First-principles data

With G0W0@ωB97X-D3(BJ)//ωB97X-D3(BJ), we obtain for gaseous W(CO)5 (name: pentacarbonyltungsten) (remark: not checked against measurements) a binding energy of occupied level 1 (counted from the highest, with levels of like energy grouped) of 8.1 eV, a binding energy of occupied level 2 (counted from the highest, with levels of like energy grouped) of 8.3 eV, a binding energy of occupied level 3 (counted from the highest, with levels of like energy grouped) of 14.0 eV, a binding energy of occupied level 4 (counted from the highest, with levels of like energy grouped) of 14.7 eV, a binding energy of occupied level 5 (counted from the highest, with levels of like energy grouped) of 15.0 eV and a binding energy of occupied level 6 (counted from the highest, with levels of like energy grouped) of 15.8 eV.